Calculated properties

We ran HSE on PdCoNi2Ge2 in P-6m2 and found that its density of states N(E) averaged over approximately EF ± 0.2 eV is 0.435 states/eV per atom.
We ran r2SCAN0 on Ga7AlS8 in P3m1 (+2% biaxial strain in the (0001) plane, other dimensions held) and found that its computed VBM–CBM gap is 3.05 eV.
When Ga4AlAs2Sb3 in Imm2 (under biaxial strain of +1% in the (100) plane) is calculated with r²SCAN, the total energy per atom referenced to zero strain is 2.077 meV atom⁻¹ and the average in-plane normal stress (+ tensile, − compressive) is 1.316 GPa.
When Sc3InGa2Al4P10 in C2 is calculated with PET-MAD-S 1.6 (machine-learned potential), the VRH shear modulus G is 26.33 GPa, the E_VRH is 70.72 GPa, the νH is 0.343, the longitudinal sound velocity vl (polycrystalline) is 6.098 km s⁻¹, the transverse elastic wave velocity in the polycrystal is 2.981 km s⁻¹ and the ΘD (elastic) is 352.5 K.
We ran GGA-PBEsol on KMg3CdP3 in Pmm2 and found that its minimum optical phonon frequency ω_min at the Γ point (imaginary modes negative) is 40.25 cm^-1, its ⟨ε∞⟩ is 7.749 and its mean long-wavelength refractive index is 2.784.
We ran r²SCAN on Pb2Sn2Se3Te in P4mm and found that its a is 4.387 Å, its lattice constant c is 12.60 Å, its ρ is 6.961 g/cm3 and its mean NN distance is 2.921 Å.
When ordered SnS0.5Te0.5 in P4/mmm is calculated with GGA-PBEsol, the ρ is 5.947 g/cm3, the mean NN distance is 3.025 Å, the a is 4.278 Å, the lattice constant c is 6.059 Å and the Sn-site bond length averaged over the 6 nearest neighbours is 3.026 Å.
When Mn2Pd4InP in R-3m is calculated with GGA-PBEsol, the bulk modulus B0 is 153 GPa.
When Fe3Pd5 in P4/mmm (-2.4% axial strain in the [100] direction) is calculated with MEAM (force field), the total energy per atom referenced to zero strain is 5.231 meV atom⁻¹ and the stress along the uniaxial loading direction (positive for tension) is -5.298 GPa.
When Ag2TeCl6 in R-3 (+1% biaxial strain in the (11-20) plane) is calculated with r2SCAN+D3(BJ), the atomic volume is 25.2 Å3/atom.
We ran r²SCAN on bismuth monophosphide (BiP) in R-3m (at 0.5 gigapascals) and found that its atomic volume is 26.9 Å3/atom.
We ran TASK on RbMgP in P4/nmm and found that its conduction-band effective mass is 0.42 m_0.
We ran GGA-PBEsol on Co5Ni in Cmmm and found that its magnetic moment is 1.45 μ_B/atom.
When Nb3ZnIn2 in P4/mmm is calculated with r²SCAN, the C44 is 93.34 GPa, the νH is 0.311, the longitudinal sound velocity vl (polycrystalline) is 5.107 km s⁻¹, the transverse elastic wave velocity in the polycrystal is 2.672 km s⁻¹ and the ΘD (elastic) is 338.4 K.
When ZrCo5 in F-43m (-3.6% uniaxial strain along [111], other dimensions held) is calculated with EAM (force field), the total energy per atom referenced to zero strain is 15.70 meV atom⁻¹ and the stress along the uniaxial loading direction (positive for tension) is -11.63 GPa.
When MgHgZnSe3 in Imm2 is calculated with SevenNet-l3i5+D3(BJ) (machine-learned potential), the formation energy is -0.66 eV per atom.